First-principles data

When CH2C(C)N on the Al-terminated (110) surface of Al3Ta is calculated with r2SCAN+rVV10//rev-vdW-DF2 (remark: the same calculation in rev-vdW-DF2 missed its lab check), the energy of formation from CH4(g), NH3(g) and H2(g) is 4.43 eV.

We ran HSE06 on r2SCAN geometries on a Zn atom (bonded to 3 O at 1.83 to 2.01 Å) in low-density amorphous InGaZnO4 (4.75 g/cm³) (quenched sample no. 2, free of defects) (remark: such values missed their lab check; a learned potential made the glass) and found that its ⁶⁷Zn C_Q is 51.8 MHz.

We ran r2SCAN with semicore states on an O atom (bonded to 1 In and 2 Zn at 1.89 to 2.12 Å) in amorphous In-Ga-Zn oxide (In:Ga:Zn = 2:2:1) (defect-free, quenched sample 2) (remark: such values missed their lab check; a learned potential made the glass) and found that its nuclear quadrupole coupling constant C_Q of ¹⁷O is 4.64 MHz.

We ran r2SCAN+rVV10 on the reaction Hf(NMe2)4 → HfC8H24N4(H)* (in which the surface's O-H bond parts, with what it took from the surface in brackets; Hf(NMe2)4 = tetrakis(dimethylamido)hafnium) at a full inhibitor layer of hexanethiol (bound by HexSH + OH* → C6H13S* + H2O; 4.2 per nm²), less one molecule per cell, on amorphous HfO2 surface with an OH density of 6.7 nm⁻² (slab cell with a surface area of 1.19 nm²) (remark: not checked against measurements; one patch of a glass that a learned potential made; the reference layer relaxed to a lower form) and found that its ΔE, separated reactants → adsorbed products is -1.11 eV.

We ran ωB97M-V//ωB97X-D3(BJ) on gaseous TiCl(OMe)⁻ (doublet, anion of: chloro(methoxo)titanium) and found that its quartet-state electronic energy with respect to the doublet state is 0.47 eV.

We ran DD-PBE0 on substitutional N on the O site in amorphous Ga-Zn-O (Ga:Zn = 2:1) (on a host O site, original nearest neighbours Ga (1.85 Å), Ga (2.03 Å), Zn (2.12 Å) and Zn (2.15 Å)) (remark: a learned potential made the glass; not checked against measurements, and a related check on crystals missed; a single hole may be bound too weakly; one site in one model; includes a lasting rearrangement of the glass) and found that its correlation energy U is -0.37 eV.

We ran DD-r2SCAN on a substitutional Sb impurity at the N site (SbN) in GaN (spin magnetic moments of 1 and 0 μB in charge states +1 and 0, respectively) and found that its generalized coordinate change ΔQ, charge states +1/0 is 1.46 amu^½ Å and its maximum ionic displacement between the +1 and 0 charge states is 0.09 angstrom.

We ran LAK on r2SCAN+rVV10 geometries on P-doped 2H-MoSe2 (P63/mmc) with 1.56% of Se sites substituted (5.0×10²⁰ cm⁻³) (bulk layered compound, periodic impurities in the neutral charge state, lattice vectors from r2SCAN+rVV10 before doping, SOC off) (remark: not checked against measurements) and found that its number of valence-band holes per acceptor is 1.